Simulation summary

formula	space group	system	method	specific surface energy [J m-2]
Ni₂HfB₂	I4/mmm, #139	(100) facet, 6.8 Å film	PBEsol	3.4